Computed values

Within transition-state theory on optB88-vdW//r2SCAN+rVV10, the reaction Mo(CO)6 → Mo(CO)5* + CO* at a full inhibitor layer of iodoethane (bound by EtI → C2H5* + I*; 1.7 per nm²), less one molecule per cell, on bare TiN(100) (1.78 nm² cell, gas at 10 Pa) (remark: not checked against measurements; from a constrained structure, not a true saddle; its electronic state is in doubt; with estimated vibrations) is found to have an Arrhenius activation energy of the reaction from the adsorbed state at 250 °C of 0.55 eV, a log10 of the surface reaction rate constant relative to the adsorbed state, k in s⁻¹, T = 250 °C of 7.7, a lg(k_rev/s⁻¹), T = 250 °C of 10.4 and a log10 of the forward rate per site in s⁻¹ at 250 °C, ignoring the reverse reaction of 4.1.
The reaction C6H11O* + H2O → C6H12O + OH* at a full inhibitor layer of 3-hexyne (bound by hexyne + H* → C6H11*; 2.7 per nm²) on OH-terminated a-WO3 (4.1 OH/nm²) as a model for tungsten native oxide (surface cell area 1.46 nm², p = 10 Pa) was studied in transition-state theory on rev-vdW-DF2//r2SCAN+rVV10 (remark: r2SCAN+rVV10 missed its lab check on layers' densities and losses; one patch of a glass that a learned potential made), where its Arrhenius activation energy of the reaction from the adsorbed state at 250 °C equals 1.43 eV, its log10 of the surface reaction rate constant relative to the adsorbed state, k in s⁻¹, T = 250 °C equals -2.7, its lg(k_rev/s⁻¹), T = 250 °C equals 2.5 and its log10 of the reactive sticking probability at 250 °C equals -15.4.
The reaction [C8H17O3P]H* + HfCl4 → [C8H17O3P]HfCl3* + HCl at a full inhibitor layer of octylphosphonic acid (bound by OctPO3H2 + NH2* → PC8H18O3* + NH3; 4.3 per nm²) on a-Si3N4 with 4.3 NH2/nm² and 4.3 NH/nm² (surface cell area 1.16 nm², p = 10 Pa) was studied in transition-state theory on r2SCAN+rVV10 (remark: not checked against measurements; from a constrained structure, not a true saddle; its edge-sharing tetrahedra may be unusually reactive; one patch of a glass that a learned potential made; the slab has a lower form; the top may be a constrained point on the way into the layer; with estimated vibrations), where its Arrhenius activation energy of the reaction from the adsorbed state at 250 °C equals 1.49 eV, its log10(A / s⁻¹) for the reaction from the adsorbed state at 250 °C equals 11.1, its log10 of the surface reaction rate constant relative to the adsorbed state, k in s⁻¹, T = 250 °C equals -3.2 and its log10 of the reactive sticking probability at 250 °C equals -16.6.
The reaction Si-H* + RuO4 → Si-(RuO4·H)* on dimerized (100) face of Si0.5Ge0.5 (2×1 reconstruction, every dimer atom singly H-terminated) (surface cell area 1.22 nm², p = 10 Pa) was studied in transition-state theory on HSE06-D3(BJ)//r2SCAN+rVV10 (remark: r2SCAN+rVV10 missed its lab check on sticking probabilities; a lower, reacted state exists; its electronic state is in doubt; one random arrangement of the alloy), where its Arrhenius activation energy of the reaction from the adsorbed state at 250 °C equals 0.08 eV, its log10 of the surface reaction rate constant relative to the adsorbed state, k in s⁻¹, T = 250 °C equals 11.6, its lg(k_rev/s⁻¹), T = 250 °C equals -17.9 and its log10 of the reactive sticking probability at 250 °C equals -0.7.
The reaction Si-H* + RuO4 → Si-(RuO4·H)* on (101)-oriented α-cristobalite SiO2 with surface Si–H species at an areal density of 4.9 nm⁻² (surface cell area 1.63 nm², p = 10 Pa) was studied in transition-state theory on r2SCAN+rVV10 (remark: this method missed its lab check on sticking probabilities; a lower, reacted state exists), where its Arrhenius activation energy of the reaction from the adsorbed state at 250 °C equals 0.40 eV, its log10(A / s⁻¹) for the reaction from the adsorbed state at 250 °C equals 11.9, its log10 of the surface reaction rate constant relative to the adsorbed state, k in s⁻¹, T = 250 °C equals 8.1, its lg(k_rev/s⁻¹), T = 250 °C equals -18.1 and its log10 of the reactive sticking probability at 250 °C equals -4.8.
The reaction F* + HfCl4 → Cl* + HfFCl3 at a full inhibitor layer of aniline (bound by aniline → aniline*; 3.3 per nm²), less one molecule per cell, on amorphous HfO2 surface with 6.7 F atoms per nm² (surface cell area 1.19 nm², p = 10 Pa) was studied in transition-state theory on optB88-vdW//r2SCAN+rVV10 (remark: not checked against measurements; one patch of a glass that a learned potential made; the slab has a lower form; with estimated vibrations), where its Arrhenius activation energy of the reaction from the adsorbed state at 250 °C equals 0.07 eV, its log10 of the surface reaction rate constant relative to the adsorbed state, k in s⁻¹, T = 250 °C equals 12.4, its lg(k_rev/s⁻¹), T = 250 °C equals 4.5, its Arrhenius desorption energy E_des of the gaseous product, T = 250 °C equals 1.87 eV, its log10 of the desorption rate constant of the gaseous product in s⁻¹ at 250 °C equals 0.3 and its log10 of the reactive sticking probability at 250 °C equals 0.0.
Within transition-state theory on r2SCAN+rVV10, the reaction MoO2Br2 → MoO2Br* + Br* at a full inhibitor layer of aniline (bound by aniline → C6H6N* + ½ H2; 2.7 per nm²), less one molecule per cell, on W(110) (clean surface) (surface cell area 1.48 nm², p = 10 Pa) (remark: not checked against measurements; with estimated vibrations) is found to have an Arrhenius activation energy of the reaction from the adsorbed state at 400 °C of 0.35 eV, a log10(A / s⁻¹) for the reaction from the adsorbed state at 400 °C of 13.2, a log10 of the surface reaction rate constant relative to the adsorbed state, k in s⁻¹, T = 400 °C of 10.6, a lg(k_rev/s⁻¹), T = 400 °C of 11.3 and a log10 of the forward rate per site in s⁻¹ at 400 °C, ignoring the reverse reaction of 4.1.
Within transition-state theory on ωB97M-V//r2SCAN+rVV10, the reaction C11H19O2* + H2 → Hthd + H* at a full inhibitor layer of 2,2,6,6-tetramethyl-3,5-heptanedione (enol) (bound by Hthd + OH* → C11H19O2* + H2O; 1.8 per nm²) on OH-terminated amorphous Al2O3 (7.2 OH nm⁻²) (surface cell area 1.11 nm², p = 10 Pa) (remark: r2SCAN+rVV10 missed its lab check on layers' densities and losses; a higher saddle may lie on the way; crowded by its periodic images; one patch of a glass that a learned potential made; the slab has a lower form) is found to have an Arrhenius activation energy of the reaction from the adsorbed state at 250 °C of 2.09 eV, a log10 of the surface reaction rate constant relative to the adsorbed state, k in s⁻¹, T = 250 °C of -9.2, a lg(k_rev/s⁻¹), T = 250 °C of 12.5 and a log10 of the reactive sticking probability at 250 °C of -23.0.
The reaction O-H* + MoCp2H2 → O-MoH(C5H5)2* + H2 (MoCp2H2 = bis(cyclopentadienyl)dihydridomolybdenum) on amorphous Ta2O5 with 4.7 OH per nm² (1.27 nm² cell, gas at 10 Pa) was studied in transition-state theory on rev-vdW-DF2//r2SCAN+rVV10 (remark: this method missed its lab check on sticking probabilities; a lower path may exist; a structure isn't fully relaxed; one patch of a glass that a learned potential made; the slab has a lower form), where its Arrhenius activation energy of the reaction from the adsorbed state at 250 °C equals 1.25 eV, its log10 of the surface reaction rate constant relative to the adsorbed state, k in s⁻¹, T = 250 °C equals 0.8, its lg(k_rev/s⁻¹), T = 250 °C equals -0.9 and its log10 of the reactive sticking probability at 250 °C equals -7.3.
Within transition-state theory on optB88-vdW//r2SCAN+rVV10, the reaction Ir(MeCp)(chd) → C12H14Ir* + H* (by C-H scission; Ir(MeCp)(chd) = (1,3-cyclohexadiene)(methylcyclopentadienyl)iridium) at a full inhibitor layer of aniline (bound by aniline → C6H6N* + ½ H2; 5.4 per nm²) on bare Cu(111) (1.48 nm² cell, gas at 10 Pa) (remark: not checked against measurements; a surface atom is drawn up, over an unknown barrier; from a constrained structure, not a true saddle; with estimated vibrations) is found to have an Arrhenius activation energy of the reaction from the adsorbed state at 250 °C of 2.62 eV, a log10 of the surface reaction rate constant relative to the adsorbed state, k in s⁻¹, T = 250 °C of -11.7 and a log10 of the reactive sticking probability at 250 °C of -24.8.
Within transition-state theory on r2SCAN+rVV10, the reaction [C4H9O3P]H* + MoCl5 → [C4H9O3P]MoCl4* + HCl at a full inhibitor layer of butylphosphonic acid (bound by BuPO3H2 → PC4H10O3* + H*; 2.8 per nm²) on OH-covered wurtzite CoO(0001) (5.7 bridging OH/nm²) as a model for the native oxide on Co (surface cell area 1.40 nm², p = 10 Pa) (remark: not checked against measurements; an unconfirmed saddle; its electronic state is in doubt; with estimated vibrations) is found to have an Arrhenius activation energy of the reaction from the adsorbed state at 400 °C of 0.73 eV, a log10(A / s⁻¹) for the reaction from the adsorbed state at 400 °C of 13.2, a log10 of the surface reaction rate constant relative to the adsorbed state, k in s⁻¹, T = 400 °C of 7.8 and a log10 of the reactive sticking probability at 400 °C of 0.0.
Within transition-state theory on r2SCAN+rVV10, the reaction [C3H4F3S]* + HfCl4 → Cl* + [C3H4F3S]HfCl3 at a full inhibitor layer of CF3C2H4SH (bound by CF3C2H4SH → C3H4SF3* + ½ H2; 5.7 per nm²) on Ru(0001) (clean surface) (surface cell area 1.57 nm², p = 10 Pa) (remark: not checked against measurements; an inhibitor lifts off the surface, over an unknown barrier; from a constrained structure, not a true saddle; includes a rearrangement of the surface; the top may be a constrained point on the way into the layer; with estimated vibrations) is found to have an Arrhenius activation energy of the reaction from the adsorbed state at 250 °C of 2.25 eV, a log10(A / s⁻¹) for the reaction from the adsorbed state at 250 °C of 12.4, a log10 of the surface reaction rate constant relative to the adsorbed state, k in s⁻¹, T = 250 °C of -9.4 and a log10 of the reactive sticking probability at 250 °C of -23.7.
The reaction [C2H3O2]* + Ru(tmm)(CO)3 → [C2H3O2]Ru(tmm)(CO)2* + CO (Ru(tmm)(CO)3 = tricarbonyl(trimethylenemethane)ruthenium) at a full inhibitor layer of acetic acid (bound by AcOH → C2H3O2* + ½ H2; 7.2 per nm²) on Pt(111) (clean surface) (surface cell area 1.67 nm², p = 10 Pa) was studied in transition-state theory on optB88-vdW//r2SCAN+rVV10 (remark: not checked against measurements; an unconfirmed saddle; with estimated vibrations), where its Arrhenius activation energy of the reaction from the adsorbed state at 250 °C equals 1.84 eV, its log10 of the surface reaction rate constant relative to the adsorbed state, k in s⁻¹, T = 250 °C equals -6.0, its lg(k_rev/s⁻¹), T = 250 °C equals 7.5 and its log10 of the reactive sticking probability at 250 °C equals -20.4.
The reaction AlMe2(OiPr) → AlMe(OiPr)* + Me* (AlMe2(OiPr) = isopropoxodimethylaluminium) on disordered RuO2 layer on Ru(0001), with 3.8 OH per nm² (a model of ruthenium's native oxide) (1.57 nm² cell, gas at 10 Pa) was studied in transition-state theory on optB88-vdW//r2SCAN+rVV10 (remark: r2SCAN+rVV10 missed its lab check on sticking probabilities; a higher saddle may lie on the way; a lower, reacted state exists; a structure isn't fully relaxed; its electronic state is in doubt; one patch of a glass that a learned potential made; the adsorbed molecule has a nearly broken bond; the reference surface relaxed to a lower form), where its Arrhenius activation energy of the reaction from the adsorbed state at 250 °C equals 0.09 eV, its log10 of the surface reaction rate constant relative to the adsorbed state, k in s⁻¹, T = 250 °C equals 12.1 and its log10 of the forward rate per site in s⁻¹ at 250 °C, ignoring the reverse reaction equals 4.3.
Within transition-state theory on rev-vdW-DF2//r2SCAN+rVV10, the reaction C4H10O3P* + H2O → BuPO3H2 + OH* at a full inhibitor layer of butylphosphonic acid (bound by BuPO3H2 → PC4H10O3* + ½ H2; 5.2 per nm²) on bare TaN(100) (cubic, distorted) (surface cell area 1.54 nm², p = 10 Pa) (remark: r2SCAN+rVV10 missed its lab check on layers' densities and losses; the ideal slab's distortion is peculiar to this cell; the reference surface relaxed to a lower form) is found to have an Arrhenius activation energy of the reaction from the adsorbed state at 250 °C of 0.40 eV, a log10 of the surface reaction rate constant relative to the adsorbed state, k in s⁻¹, T = 250 °C of 5.1 and a log10 of the reactive sticking probability at 250 °C of -18.4.
The reaction Ru(tmm)(CO)3 → Ru(tmm)(CO)2* + CO* (Ru(tmm)(CO)3 = tricarbonyl(trimethylenemethane)ruthenium) at a full inhibitor layer of (dimethylamino)trimethylsilane (bound by SiMe3(NMe2) → SiC3H9* + C2H6N*; 1.1 per nm²), less one molecule per cell, on Mo(110), with half a layer of O in threefold hollows (2×1) (1.82 nm² cell, gas at 10 Pa) was studied in transition-state theory on optB88-vdW//r2SCAN+rVV10 (remark: not checked against measurements; with estimated vibrations), where its Arrhenius activation energy of the reaction from the adsorbed state at 250 °C equals 0.16 eV, its log10 of the surface reaction rate constant relative to the adsorbed state, k in s⁻¹, T = 250 °C equals 10.8, its lg(k_rev/s⁻¹), T = 250 °C equals 11.3 and its log10 of the forward rate per site in s⁻¹ at 250 °C, ignoring the reverse reaction equals 4.0.
Within transition-state theory on rev-vdW-DF2//r2SCAN+rVV10, the reaction Si-H* + Ru(tmm)(CO)3 → Si-Ru(CO)3(tmm·H)* (Ru(tmm)(CO)3 = tricarbonyl(trimethylenemethane)ruthenium) at a full inhibitor layer of butanethiol (bound by BuSH + NH2* → C4H9S* + NH3; 3.4 per nm²), less one molecule per cell, on (NH2 + H)/Si(100)-(2×1) (1 NH2 and 1 H per dimer, all NH2 on the same side of the row) (surface cell area 1.18 nm², p = 10 Pa) (remark: not checked against measurements; its electronic state is in doubt; with estimated vibrations) is found to have an Arrhenius activation energy of the reaction from the adsorbed state at 250 °C of 1.61 eV, a log10 of the surface reaction rate constant relative to the adsorbed state, k in s⁻¹, T = 250 °C of -3.2, a lg(k_rev/s⁻¹), T = 250 °C of 1.9 and a log10 of the forward rate per site in s⁻¹ at 250 °C, ignoring the reverse reaction of -12.4.
Within transition-state theory on r2SCAN+rVV10, the reaction Mo(PhEt)2 → Mo(PhEt)* + PhEt* (Mo(PhEt)2 = bis(ethylbenzene)molybdenum) on Co(0001) (clean surface) (surface cell area 1.47 nm², p = 10 Pa) (remark: this method missed its lab check on sticking probabilities; from a constrained structure, not a true saddle; the adsorbed molecule has a nearly broken bond; with estimated vibrations) is found to have an Arrhenius activation energy of the reaction from the adsorbed state at 250 °C of 0.10 eV, a log10(A / s⁻¹) for the reaction from the adsorbed state at 250 °C of 12.2 and a log10 of the surface reaction rate constant relative to the adsorbed state, k in s⁻¹, T = 250 °C of 11.2.
The reaction [C2H5O]* + MoO2Cl2 → Cl* + [C2H5O]MoO2Cl at a full inhibitor layer of ethanol (bound by EtOH + OH* → C2H5O* + H2O; 3.4 per nm²), less one molecule per cell, on amorphous MoO3 with 4.1 OH/nm² (model of the native oxide on Mo) (surface cell area 1.46 nm², p = 10 Pa) was studied in transition-state theory on HSE06-D3(BJ)//r2SCAN+rVV10 (remark: not checked against measurements; from a constrained structure, not a true saddle; one patch of a glass that a learned potential made; the constraint may raise the top; the products lie above the transition state; with estimated vibrations), where its Arrhenius activation energy of the reaction from the adsorbed state at 400 °C equals 0.49 eV, its log10 of the surface reaction rate constant relative to the adsorbed state, k in s⁻¹, T = 400 °C equals 9.6 and its log10 of the reactive sticking probability at 400 °C equals -3.4.
The reaction Mo(CO)6 → Mo(CO)5* + CO on GaN(0001), with OH on three in four of the top Ga atoms and H2O on the rest (1.05 nm² cell, gas at 10 Pa) was studied in transition-state theory on HSE06-D3(BJ)//r2SCAN+rVV10 (remark: r2SCAN+rVV10 missed its lab check on sticking probabilities; the polar slab has an unscreened field; the slab has a lower form), where its Arrhenius activation energy of the reaction from the adsorbed state at 250 °C equals 1.36 eV, its log10 of the surface reaction rate constant relative to the adsorbed state, k in s⁻¹, T = 250 °C equals -0.4, its lg(k_rev/s⁻¹), T = 250 °C equals 5.3 and its log10 of the reactive sticking probability at 250 °C equals -13.6.
The reaction MoCl5 → MoCl3* + Cl* + Cl* (in which further bonds part too) on OH-terminated wurtzite ZnO(0001) with a bridging hydroxyl density of 5.6 nm⁻² (surface cell area 1.08 nm², p = 10 Pa) was studied in transition-state theory on rev-vdW-DF2//r2SCAN+rVV10 (remark: this method missed its lab check on sticking probabilities; a lower path may exist; includes a rearrangement of the surface; other bonds change too; the polar slab has an unscreened field), where its Arrhenius activation energy of the reaction from the adsorbed state at 250 °C equals 0.58 eV and its log10 of the surface reaction rate constant relative to the adsorbed state, k in s⁻¹, T = 250 °C equals 7.6.